Simulation summary

PET-MAD-S 1.6 (machine-learned potential) run on SrYPd2 (Pm) finished: cell volume per atom = 24.5 Å³/atom
r2SCAN+rVV10+SOC run on Mg2Hg4SeS5 (P1, triclinic) finished: cell volume per atom = 24.9 Å³/atom
SevenNet-l3i5 (machine-learned potential) run on Cs2AlHF4 (P4/mmm, tetragonal) finished: cell volume per atom = 21.7 Å³/atom
r2SCAN run on Ca4AgAu2Bi (R-3m, rhombohedral) finished: cell volume per atom = 26.6 Å³/atom
EAM (force field) run on TiMo3W2PtAl (Pm) finished: cell volume per atom = 16.5 Å³/atom
HSE06+D3 run on ordered SnMoS2.5Se1.5 (Cm, monoclinic) finished: cell volume per atom = 22.1 Å³/atom
PBEsol run on MgCu2SiS2TeSe (Cm, monoclinic) finished: cell volume per atom = 21.0 Å³/atom
HSE06 run on InBiTe2 (R3m, rhombohedral) finished: cell volume per atom = 35.2 Å³/atom